{"compound": "zinc-blende gallium phosphide", "system": "hafnium incorporated on the gallium sublattice (HfGa), defect charge of +1", "method": "DFT-r2SCAN", "remark": "such values missed their lab check, which had only other elements; one k-point can split like atoms by about 0.3 eV", "initial-state P 2p BE shift vs. the perfect crystal (avg. of 4 atoms, 2.5 Å from defect center) [eV]": 0.09, "initial-state Ga 2p BE shift vs. the perfect crystal (avg. of 12 atoms, 3.9 Å from defect center) [eV]": 0.36, "P 2p EB(defective) − EB(pristine) in the initial-state picture for an atom 4.5 Å from the defect centre [eV]": 0.28}